First-principles data

Crystal	Symmetry	System	Functional	Volume [A^3/atom]
Zn2GaAl intermetallic	C2/m	pressure: 8 GPa	DFT-r2SCAN	14.3